compound & symmetry & system & functional & remark & result \\
\hline
gaseous InCl3(NMe3) & - & name: trichloro(trimethylamine)indium & ωB97M-V//ωB97X-D3(BJ) & - & energy change of the cation on relaxation from the neutral geometry (cation consists of weakly bound fragments) -1.76 eV \\
clean W(110) & - & MoCl5 adsorbed on a full inhibitor layer of hexafluoroacetylacetone (enol) (bound by Hhfac → C5HO2F6* + ½ H2; 2.0 per nm²), less one molecule per cell,, 1.48 nm² cell & rev-vdW-DF2//r2SCAN+rVV10 & not checked against measurements & molecular adsorption energy (negative if bound) -5.19 eV \\
SiFCH$_3$ on Si/Ti-terminated Ti$_5$Si$_3$(0001) & - & - & rev-vdW-DF2 & the program warned about an electronic state & sum of net atomic Bader charges over the adsorbate -0.90 e; adsorbate-induced work function change, one adsorbate per 1.44 nm² -0.03 eV; highest adsorbate normal-mode frequency (harmonic approximation) 3031 cm^-1 \\
Si(nPr)(OMe)3 adsorbed on hydroxylated monoclinic ZrO2(-111), with 4.5 bridging OH per nm² & - & coverage 0.75 per nm², intact & r2SCAN+rVV10 & a bond of the surface opens & shortest O_ads–Zr_surf bond distance 2.26 Å; shortest Si_ads–O_surf bond distance 1.73 Å; shortest O-H···O hydrogen bond length, from surface H to acceptor O 1.87 Å; largest change in Si-O bond length on adsorption 0.197 Å; largest change in Si-C bond length on adsorption 0.049 Å; largest change in C-O bond length on adsorption 0.012 Å \\
amorphous In-Ga-Zn oxide (In:Ga:Zn = 5:1:3) & - & O atom (bonded to 2 In and 1 Zn; to 3 In and 1 Zn without the defect; 2.76 Å from the defect) at an O vacancy (charge +2; the missing O was bonded to 3 In; nearest metals In at 2.3 Å, In at 2.6 Å, In at 2.6 Å, Zn at 2.9 Å and In at 2.9 Å) & r²SCAN & not checked against measurements; a learned potential made the glass; without the cell's charged background, about 0.2 eV higher per unit of positive charge; with the core hole its sign may differ & O 1s binding energy shift without final-state effects, relative to the O average in the defect-free film 0.14 eV; initial-state O 1s core-level shift (CLS) from the same atom's binding energy in the pristine structure 0.37 eV \\
dried amorphous SiO$_2$ surface with strained, exposed Si and a free OH density of 1.4 nm⁻² & - & Cl atom (bonded to Si of the surface) of reacted BCl3 (split into BCl2 (on O) and Cl (on Si)), coverage 0.69 per nm² & r2SCAN+rVV10 & one small patch, and a learned potential made the glass; the surface is metastable, as it has a lower form; other products may be lower & distance from adsorbate Cl to the bonded surface Si atom 2.03 Å; vertical position with respect to the top non-H surface atom prior to adsorption 0.3 Å \\
single Mo atom on freestanding 1H-phase WSe$_2$ monolayer with both Se atoms removed from each of two neighbouring columns & - & where it lands, in a periodic sheet of 77 atoms & r2SCAN+rVV10 & - & ε$_{HOMO}$ relative to E$_{vac}$ on the atom's side -5.06 eV; ε$_{LUMO}$ relative to E$_{vac}$ on the atom's side -4.27 eV \\
InGaZnO$_4$ (amorphous, quench rate = 270 K/ps) & - & O atom (bonded to 1 In, 1 Ga and 2 Zn; 3.25 Å from the defect) at interstitial H (charge -1; as H on metal; nearest metals In at 1.9 Å, In at 1.9 Å, Zn at 2.9 Å, Ga at 3.1 Å and Zn at 3.7 Å) & HSE06 on r2SCAN geometries & such values missed their lab check; a learned potential made the glass; usually not the lowest form at this charge & ¹⁷O C_Q 2.79 MHz \\
Mg-substituted InP (F-43m, 1.56% Mg occupancy on the In site, 3.1×10²⁰ cm⁻³) & - & periodic array of neutral dopants, at the undoped r2SCAN+rVV10 lattice, no spin-orbit coupling & r²SCAN & not checked against measurements & Fermi energy measured down from the top of the valence band in the dopant-free host with as many holes and a uniform neutralizing background 0.112 eV \\
Rh(111): Rh(CH$_3$NC(CH$_3$)NCH$_2$)(CO)$_2$* -> Rh(CO)$_2$* + CH$_3$NC(CH$_3$)NCH$_2$* & - & - & harmonic transition-state theory on optB88-vdW//rev-vdW-DF2 & the same calculation in rev-vdW-DF2 missed its lab check on barriers & log10 of the reverse rate coefficient in s⁻¹ per surface site at 300 °C, for unit coverages of the reacting species 9.5 \\
interstitial H near the interface of amorphous Al2O3 on amorphous InGaZnO4 & - & 4.5 Å into the amorphous InGaZnO4 from interface 1, bonded to 1 O at charge +1, bonded to 1 Ga at charge -1 & r²SCAN & one site in one model; one charge is only metastable; the glass itself may hold the carrier; its depth differs with its charge; the same calculation in HSE06 missed its lab check & (+1/-1) charge transition level above the a-InGaZnO$_4$ VBM 2.30 eV \\
Si–H bond scission by HF$_2$⁻(aq) in the Si(OSiH$_3$)$_3$–H cluster representing the native oxide of Si & - & 3 further explicit waters, etchant at 1 mol/L, associative path & ωB97M-V/SMD//B3LYP-D4 & this method missed its lab check & electronic part (gas phase) of the Gibbs activation barrier at 25 °C -42.2 kJ mol⁻¹; implicit solvation contribution to the free energy barrier at 25 °C 55.4 kJ mol⁻¹; ΔZPE‡ at 25 °C 4.6 kJ mol⁻¹; thermal enthalpy term ΔH‡_therm of the Gibbs energy of activation at 25 °C -1.2 kJ mol⁻¹; entropy term (-TΔS) of the free energy barrier at 25 °C 61.7 kJ mol⁻¹ \\
a-Ta$_2$O$_5$ with an OH site density of 4.7 sites/nm² & - & reaction HfCp(OMe)3 → Hf(C5H5)(OMe)2* + OMe* (HfCp(OMe)3 = (cyclopentadienyl)trimethoxohafnium), 1.27 nm² cell, gas at 10 Pa & transition-state theory on optB88-vdW//r2SCAN+rVV10 & r2SCAN+rVV10 missed its lab check on sticking probabilities; crowded by its periodic images; includes a rearrangement of the surface; one patch of a glass that a learned potential made; the product can fall back, so it assumes a further step that takes 1 s; the saddle may be that of another motion; the slab has a lower form; with estimated vibrations & log10 of the net turnover frequency in s⁻¹ at 150 °C, neglecting competing reactions 2.5; log10 of the net turnover frequency in s⁻¹ at 250 °C, neglecting competing reactions 1.3; log10 of the net turnover frequency in s⁻¹ at 350 °C, neglecting competing reactions -2.0; log10 of the net turnover frequency in s⁻¹ at 450 °C, neglecting competing reactions -4.4 \\
the aqueous oxidation of the Ge-Ge bond of GeH3-GeH3 (a cluster model of germanium) by H2O2 & - & 3 further explicit waters, etchant at 1 mol/L, one-step oxidation & PBE0-D3(BJ)/SMD//B3LYP-D4 & this method missed its lab check & ΔG$_{RC}$ relative to isolated reactants (T = 25 °C) 28.6 kJ mol⁻¹; Gibbs energy of the transition state relative to the separated reactants (2 Ge-O bonds form, Ge-Ge breaks, O-O breaks and 4 H transfers, 25 °C) 156.2 kJ/mol; ΔG$_{PC}$ relative to isolated reactants (T = 25 °C) -316.7 kJ mol⁻¹ \\
amorphous In-Ga-Zn-O (In:Ga:Zn = 1:1:2) & - & Zn atom (bonded to 4 O; 3.26 Å from the defect) at interstitial H (charge -1; as H on metal; nearest metals In at 1.8 Å, In at 1.9 Å, Zn at 2.2 Å, Zn at 2.9 Å and Zn at 3.2 Å) & LAK on r2SCAN geometries & such values missed their lab check; a learned potential made the glass; usually not the lowest form at this charge; includes a lasting rearrangement of the glass & ⁶⁷Zn NMR quadrupolar coupling parameter C_Q 20.4 MHz \\
ZrO$_2$ in the polar orthorhombic Pca2_1 structure with Y replacing 6.25% and Si replacing 3.12% of the cations, charge-balanced by vacancies on 1.56% of the O sites & - & stress-free, one quasi-random Zr29Y2SiO63 cell, uniform polarization reversal through the tetragonal structure & HSE06 on r2SCAN+rVV10 geometries & not checked against measurements & switching barrier E$_b$ 40.2 meV per formula unit \\
fragmentation of SiH$_3$OCH(CH$_2$N(CH$_3$)$_2$)(CH$_3$) adsorbed on Ni(111) into the surface species SiH$_3$ and 1-(dimethylamino)propan-2-olate & - & dmap: 1-dimethylamino-2-propoxide & rev-vdW-DF2 & not checked against measurements & ΔE$_r$ (each adsorbed species calculated separately) -1.61 eV \\
CaF2 & Fm-3m & interstitial P, in the lowest form on its migration path & HSE06 & a rival form or path lies close; not checked against measurements & lowest of the three principal elastic dipole components, charge -1, Fermi level pinned to the VBM (positive = lattice dilation) 16.1 eV; intermediate principal value of the elastic dipole tensor (positive = expansive) for charge state -1, Fermi level at the VBM 19.7 eV; largest principal value of the elastic dipole tensor in charge state -1 with the Fermi level at the VBM (positive for lattice expansion) 24.1 eV \\
Al$_7$GaN$_8$ & Cm & Sb atom occupying an Al lattice site (Sb$_{Al}$), an ordered alloy, on the 4b site with 4 N neighbours at a mean 1.89 Å & r2SCAN with HSE06 band edges & the host's gap may be too narrow & (0/+1) thermodynamic transition level above the valence band edge 3.31 eV; (0/+1) thermodynamic transition level below the conduction band edge 1.92 eV \\
a-Al$_2$O$_3$ with an OH site density of 7.2 sites/nm² & - & H2O adsorbed on a full inhibitor layer of ethanol (bound by EtOH + OH* → C2H5O* + H2O; 5.4 per nm²), 1.11 nm² cell & transition-state theory on r2SCAN+rVV10 & this method missed its lab check on layers' densities and losses; one patch of a glass that a learned potential made; the reference surface relaxed to a lower form; the slab has a lower form & Arrhenius activation energy for molecular desorption (250 °C) 0.76 eV; base-10 logarithm of the Arrhenius A factor for non-dissociative desorption in s⁻¹ at 250 °C 16.1; 150 °C rate constant for desorption as the intact molecule, as log10(k/s⁻¹) 7.1; 250 °C rate constant for desorption as the intact molecule, as log10(k/s⁻¹) 8.8; 350 °C rate constant for desorption as the intact molecule, as log10(k/s⁻¹) 10.0; 450 °C rate constant for desorption as the intact molecule, as log10(k/s⁻¹) 10.8 \\
Ga-Zn-O in the amorphous phase (Ga:Zn at. ratio 1:1) & - & Ga atom (bonded to 4 O at 1.81 to 1.91 Å), defect-free, quenched sample 2 & r²SCAN & such values missed their lab check; a learned potential made the glass & quadrupole interaction constant C_Q of the ⁷¹Ga nucleus 16.4 MHz; EFG asymmetry parameter η 0.85 \\
In-Zn-O in the amorphous phase (In:Zn at. ratio 1:2) & - & O atom (bonded to 2 In and 2 Zn; 2.79 Å from the defect) at interstitial H (charge +1; as a hydroxyl; nearest metals Zn at 2.3 Å, In at 2.6 Å, In at 2.8 Å, In at 2.9 Å and Zn at 3.2 Å) & r²SCAN & not checked against measurements; a learned potential made the glass; without the cell's charged background, about 0.2 eV higher per unit of positive charge; with the core hole its sign may differ & O 1s binding energy shift without final-state effects, relative to the O average in the defect-free film 0.21 eV; initial-state O 1s core-level shift (CLS) from the same atom's binding energy in the pristine structure 0.41 eV \\
amorphous In-Ga-Zn-O (In:Ga:Zn = 1:2:1) & - & O atom (bonded to 3 In and 1 Ga; 3.33 Å from the defect) at interstitial H (charge -1; as a hydroxyl; nearest metals In at 2.6 Å, Ga at 2.6 Å, In at 2.6 Å, Ga at 2.9 Å and Ga at 3.3 Å) & r²SCAN & such values missed their lab check; a learned potential made the glass; metals trap two of the electrons, and in HSE06 such forms are almost never as stable as charge +1; includes a lasting rearrangement of the glass & ¹⁷O C_Q 3.88 MHz; EFG asymmetry parameter η 0.82 \\
adlayer of Cp on N-terminated ε-TaN(10-11) & - & 1.12 nm² cell & r2SCAN+rVV10//rev-vdW-DF2 & not checked against measurements & mean reaction energy per adsorbate for forming the adlayer from CH$_4$(g) and H$_2$(g), at 0.9 nm⁻² 4.08 eV; mean reaction energy per adsorbate for forming the adlayer from CH$_4$(g) and H$_2$(g), at 1.8 nm⁻² 4.23 eV; mean reaction energy per adsorbate for forming the adlayer from CH$_4$(g) and H$_2$(g), at 3.6 nm⁻² 4.51 eV \\
amorphous In-Ga-Zn oxide (In:Ga:Zn = 1:3:6) & - & interstitial H (charge 0; as H on metal; nearest metals Zn at 1.7 Å, In at 2.3 Å, Zn at 2.5 Å, Ga at 2.6 Å and Ga at 3.2 Å) & HSE06 on r2SCAN geometries & not checked against measurements; a learned potential made the glass; the structure isn't a minimum in HSE06; this form is never the stable one in HSE06 & rms width of the whole ESR spectrum from In, Ga and H hyperfine coupling 26.4 mT; standard deviation of the complete electron paramagnetic resonance line shape from hyperfine coupling to all indium, gallium and hydrogen nuclei but the single largest contributor 16.1 mT; normalized participation ratio of the spin density (~150-atom cell) 0.032 \\
oxidative addition reaction RhCl(CO)$_2$ + Si$_2$H$_6$ → Rh(SiH$_3$)$_2$Cl(CO)$_2$ in the gas phase & - & - & ωB97X-D3(BJ) & - & molar activation entropy from infinitely separated reactants along the singlet reaction path at 1 bar and 298 K -172.9 J/(mol K); ZPE contribution to ΔH‡ relative to the separated reactants on the singlet surface 4.4 kJ mol⁻¹ \\
gas-phase oxidative addition WCp2 + CH4 → WH(CH3)Cp2 & - & - & r2SCAN-D4//ωB97X-D3(BJ) & the same calculation in ωB97M-V missed its lab check on transition metals' reaction enthalpies; strong spin-orbit coupling is left out & enthalpy of reaction at 298 K -74.8 kJ mol⁻¹ \\
amorphous In-Ga-Zn-O (In:Ga:Zn = 4:1:1) & - & In atom (bonded to 6 O; 3.95 Å from the defect) at interstitial H (charge -1; as H on metal; nearest metals Zn at 1.7 Å, In at 2.1 Å, Ga at 2.2 Å, In at 3.2 Å and In at 3.7 Å) & HSE06 on r2SCAN geometries & such values missed their lab check, which had only other elements; a learned potential made the glass; usually not the lowest form at this charge; includes a lasting rearrangement of the glass & ¹¹⁵In quadrupolar coupling constant C_Q -139 MHz \\
gaseous [GaCl2I]2 & - & - & PBE0-D3(BJ) & - & molecular dipole 1.47 D; orbital energy of the HOMO -8.22 eV; computed energy difference between the LUMO and the HOMO 5.87 eV; zero-point vibrational energy (ZPVE) 19.9 kJ mol⁻¹; entropy at 298 K and standard pressure 521 J/(mol K); harmonic wavenumber of the most intense infrared absorption 278 cm^-1 \\
β-Si$_3$N$_4$(0001) (6.0 NH$_2$/nm², 6.0 NH/nm²) & - & Zn atom (in C2H5Zn; bonded to C, and to 2 N of the surface) of the adsorbed product of the step N-H* + ZnEt2 → N-ZnEt* + C2H6, coverage 0.67 per nm² & HSE06 ΔSCF on r2SCAN+rVV10 geometries & not checked against measurements; the product may have lower forms & core-level Zn 2p3/2 binding-energy shift (relative to Zn bonded to 2 C in gaseous ZnEt2) -3.04 eV \\
rutile TiO$_2$ with 1 Ti replaced by Ba and 2 O by F in a supercell of 16 formula units & - & lowest arrangement found, stress-free, space group P1, the ideal rutile cell's axes a ≤ b, single domain at 0 K and fixed strain & LDA & the same calculation in r2SCAN+rVV10 missed its lab check; the rutile cell is partly reconstructed; the rutile cell can't hold a distortion that may lower it; the cell is polar, so this may be a frozen ferroelectric's response; undoped rutile TiO2 comes out much too soft & mean static dielectric constant ε$_0$ 148; total (electronic + ionic) dielectric constant along a 98.5; b-axis static dielectric constant 92.3; zero-frequency relative permittivity for E ∥ c 253 \\
gaseous AlMe(OH) & - & name: hydroxo(methyl)aluminium & ωB97X-D3(BJ) & - & ZPE 1.322 eV; lowest harmonic vibrational frequency 40 cm^-1; maximum harmonic wavenumber ν̃_max 3959 cm^-1 \\